Computed values

amorphous Al0.9Ga0.1O1.5/Si insulator-semiconductor interface | DFT (r2SCAN) (remark: a learned potential made the glass; this method failed its lab check) | gate insulator density ρ_ins 3.172 g/cm^3 | relative permittivity of the insulating film at optical frequencies 2.747
Cs4Au6Se5 (P31m), 197Au Mössbauer spectrum | r2SCAN+rVV10 | electric quadrupole splitting at the gold nucleus -5.13 mm/s | principal component of the electric field gradient at the gold site -48.2 ×10²¹ V/m² | Au-site field-gradient asymmetry parameter 0.12